| Formula | Symmetry | Method | Remark | Result |
|---|---|---|---|---|
| Ti3TaIn2C2 | P3m1, trigonal | HSE06 | - | elastic constant C33 285.7 GPa; elastic constant C44 107.8 GPa; Poisson's ratio (Hill average) 0.207; longitudinal speed of sound in a polycrystal 6.224 km/s; transverse speed of sound in a polycrystal 3.785 km/s; elastic Debye temperature 505.7 K |
| BaAl2HfO6 | R-3, rhombohedral | r²SCAN | - | elastic constant C33 190.5 GPa; elastic constant C44 24.57 GPa; Poisson's ratio (Hill average) 0.293; longitudinal speed of sound in a polycrystal 5.967 km/s; transverse speed of sound in a polycrystal 3.226 km/s; elastic Debye temperature 441.9 K |
| NbGeAs | P4/nmm, tetragonal | PBEsol | - | elastic constant C33 324.4 GPa; elastic constant C44 74.98 GPa; Poisson's ratio (Hill average) 0.252; longitudinal speed of sound in a polycrystal 5.896 km/s; transverse speed of sound in a polycrystal 3.396 km/s; elastic Debye temperature 439.8 K |
| Co2VSi2 | I4/mmm | PBEsol | - | elastic constant C33 371.0 GPa; elastic constant C44 61.88 GPa; Poisson's ratio (Hill average) 0.324; longitudinal speed of sound in a polycrystal 7.113 km/s; transverse speed of sound in a polycrystal 3.629 km/s; elastic Debye temperature 528.1 K |
| Hf6CO2 | P-31m, trigonal | r²SCAN | doubtful | elastic constant C33 315.9 GPa |
| Sr2Zr2N5 | P4/mmm | r²SCAN | - | elastic constant C33 155.1 GPa; elastic constant C44 49.96 GPa; Poisson's ratio (Hill average) 0.356; longitudinal speed of sound in a polycrystal 5.877 km/s; transverse speed of sound in a polycrystal 2.781 km/s; elastic Debye temperature 366.4 K |
| Ba5Se4Te | I4/m | PBEsol | - | elastic constant C33 88.83 GPa; elastic constant C44 14.20 GPa; Poisson's ratio (Hill average) 0.263; longitudinal speed of sound in a polycrystal 3.604 km/s; transverse speed of sound in a polycrystal 2.044 km/s; elastic Debye temperature 204.0 K |
| Zn2SnSe4 | I-42m | PBEsol | - | elastic constant C33 58.33 GPa; elastic constant C44 29.82 GPa; Poisson's ratio (Hill average) 0.252; longitudinal speed of sound in a polycrystal 3.452 km/s; transverse speed of sound in a polycrystal 1.987 km/s; elastic Debye temperature 224.8 K |